First-principles data

According to HSE, NbMoN (P3m1) (remark: doubtful: it includes the strain energy of another functional's geometry) has a formation energy of -0.5 eV per atom.
At the r²SCAN level, In2GeSTe2 (P3m1) shows a formation energy of -0.3 eV per atom.
According to MACE-MPA-0 (machine-learned potential), LiMnZrS4 (Imma) has a formation energy of -1.1 eV per atom.
According to LDA, SrTi3O7 (P21/m) (remark: doubtful: it includes the strain energy of another functional's geometry) has a formation energy of -3.4 eV per atom.
At the PET-MAD-S 1.6 (machine-learned potential) level, Al5P2As3 (C2) shows a formation energy of -0.7 eV per atom.
At the HSE level, Ca4Fe4P4CN3 (I4mm) shows a formation energy of -0.5 eV per atom.
At the rVV10 level, TaMoWReSe8 (Pmm2) shows a formation energy of -0.5 eV per atom.
At the HSE06+D3(BJ) level, 1T''-vanadium(IV) telluride (remark: doubtful: it includes the strain energy of another functional's geometry) shows a formation energy of -0.5 eV per atom.
According to vdW-DF2, orthorhombic iron disilicide (remark: doubtful: it includes the strain energy of another functional's geometry) has a formation energy of 0.0 eV per atom. In experiments on it, the formation enthalpy is -19.4 kcal/mol (β-lebeauite, 298 K).
At the GGA-PBEsol level, Sr3TaNbO8 (R3m) shows a formation energy of -3.0 eV per atom.
At the SOGGA level, Hf3Ti3Si4 (Amm2) shows a formation energy of -0.9 eV per atom.
At the HSE level, YSeF (P63/mmc) shows a formation energy of -3.1 eV per atom.
At the r²SCAN level, MgPbSe2 (R3m) shows a formation energy of -1.0 eV per atom.
According to MACE-MPA-0 (machine-learned potential), Ni6Fe4CoPt (P1) has a formation energy of -0.1 eV per atom.
According to HSE, RuPtNi3Al5 (P4mm) (remark: doubtful: it includes the strain energy of another functional's geometry) has a formation energy of -0.9 eV per atom.
At the PET-OMAD-S (machine-learned potential) level, Au3Ag4Sn2 (C2/m) shows a formation energy of -0.1 eV per atom.
At the r2SCAN+D3(BJ) level, Rb2NbVO2I8 (P-1) shows a formation energy of -1.4 eV per atom.
At the r2SCAN+rVV10 level, a two-dimensional structure of HfTa2SnSe8 (P2/m) (1 layer) shows a formation energy of -0.9 eV per atom.
According to r²SCAN, Hf4TaNb2C7 (Cm) has a formation energy of -1.0 eV per atom.
According to GGA-PBEsol, ThTlTe2Br (P2_1/m) has a formation energy of -1.0 eV per atom.
According to PET-OMat-S (machine-learned potential), SrNiCuSi (P-6m2) has a formation energy of -0.4 eV per atom.
At the BEEF-vdW level, Y4ZnPdAu2Al8 (Cm) (remark: doubtful: it includes the strain energy of another functional's geometry) shows a formation energy of -0.6 eV per atom.
According to SCAN+rVV10, MgLa2 (Cmcm) (remark: doubtful: it includes the strain energy of another functional's geometry) has a formation energy of -0.1 eV per atom.
According to r²SCAN, Ti2Mo3 (R-3m) has a formation energy of -0.1 eV per atom.